DFT results

Task: estimate the r2SCAN meta-GGA result for trigonal CsCuTc2O8 (space group P-3, No. 147).
Answer: heat of formation -1.56 eV per atom

Task: estimate the r2SCAN meta-GGA result for monoclinic EuGd2BeO5 (space group P21/c, No. 14).
Answer: mean Bader charge on europium atoms 1.55 e, mean Bader charge on gadolinium atoms 2.10 e, mean Bader charge on beryllium atoms 1.74 e and mean Bader charge on oxygen atoms -1.50 e

Task: estimate the r2SCAN meta-GGA result for orthorhombic Y2Ag3Au2 (space group Cmmm, No. 65).
Answer: interband ε_2 at 0.5 eV 49, interband ε_2 at 0.75 eV 34, interband ε_2 at 1 eV 24, interband ε_2 at 1.25 eV 23, interband ε_2 at 1.5 eV 22 and interband ε_2 at 2 eV 17

Q: What does r2SCAN meta-GGA give for hexagonal NbCrGaC (space group P-6m2, No. 187)?
A: The bulk modulus K is 172 GPa.